Formula	Case	Method	Remark	Transition level below conduction band (+1/-1) [eV]
O-site N dopant in low-density a-InGaZnO4 (5.53 g/cc)	at an O site originally bonded to Ga at 1.90 Å, In at 2.25 Å, In at 2.25 Å, In at 2.32 Å	HSE06 (relaxed in HSE06)	a learned potential made the glass; not checked against measurements, and a related check on crystals missed; the RPA puts such levels lower in energy; one site in one model	0.79